Simulation summary

Task: estimate the PET-OMat-S (machine-learned potential) result for Ni6Fe5Mn [P4/mmm].
Answer: incompressibility 163 GPa

Q: What does PET-OMat-S (machine-learned potential) give for Pd5Ir [Amm2]?
A: The incompressibility is 184 GPa.